When a freestanding sheet of tetradymite-type Sb$_2$SeTe$_2$ in R$\bar{3}$m (number of layers: 1) is calculated with DFT-HSE06, the ionization potential (IP) is 5.11 eV.
When PbCdS$_2$ in Pmn2$_1$ is calculated with PET-MAD-S 1.6 (machine-learned potential), the cell volume per atom is 24.7 Å³/atom.
We ran DFT-PBE on ordered In$_{0.25}$Ga$_{0.25}$Al$_{0.5}$N in Cm and found that its lattice parameter a is 11.95 angstrom, its length of lattice vector b is 3.253 angstrom, its c is 5.660 angstrom and its angle between the a and c axes of the conventional cell is 117.7 °.
When ScGaO3 in R-3 is calculated with DFT-PBE, the computed electronic band gap is 4.21 eV.